Calculated properties

Q: What does scalar-relativistic Hartree-Fock give for a system of two uncharged He atoms in free space (lowest electronic state found, relative to the separate atoms) (remark: the same calculation in r2SCAN missed its lab check on noble gases' repulsion below 80 eV)?
A: The E_int at R = 0.05 Å is 923.5 eV, the E_int at R = 0.07 Å is 602.9 eV, the E_int at R = 0.1 Å is 370.1 eV, the E_int at R = 0.125 Å is 266.8 eV, the E_int at R = 0.15 Å is 201.5 eV and the E_int at R = 0.2 Å is 126.8 eV.